Calculated properties

Formula	Space group	Case	Theory	Mean NN distance [Å]	Slab thickness d between the centres of the outermost atoms [Å]	Smallest interatomic separation [Å]
PdNiSi2	Pmn21	(100) surface, 10.2 Å film	DFT (PBEsol)	2.298	8.398	2.206